Calculated properties

- H₂O on an a-SiO₂ slab with a surface density of 4.1 F per nm², molecularly adsorbed at 0.69 per nm²: ωB97M-V//r2SCAN+rVV10 (remark: not checked against measurements; one small patch, and a learned potential made the glass; the surface is metastable, as it has a lower form) adsorption energy E_ads (negative = exothermic) -0.37 eV